DFT results

compound & symmetry & method & density of states within about 0.2 eV of the Fermi level [states/eV per atom] \\
\hline
Ge3C & R-3m, No. 166 & GFN1-xTB (tight binding) & 0.085 \\
AlZr2Y & P4/mmm, No. 123 & MS2 & 0.873 \\